First-principles data

Compound, Space group, System, Functional, Electron affinity [eV]
ordered Mg0.5Zn0.5O, "P3m1, trigonal", "(11-20)-oriented surface, MgZnO2-terminated, with MgZnO2 beneath, from the bulk band edges", HSE06 hybrid DFT, 3.1